Computed values

According to rev-vdW-DF2, SiBrCl2 adsorbed on Si-terminated tetragonal MoSi2(112) has a shortest Si(adsorbate)–Si(surface) bond length of 2.34 angstrom, a chlorine–silicon bond length in the adsorbate of 2.07 angstrom and a silicon–bromine bond length in the adsorbate of 2.25 angstrom.

At the rev-vdW-DF2 level, SiCl on Si-terminated C54-TiSi2(111) shows a shortest Si(adsorbate)–Si(surface) bond length of 2.36 angstrom, a shortest Si–Ti bond length between adsorbate and surface of 2.57 angstrom and a silicon–chlorine bond length in the adsorbate of 2.08 angstrom.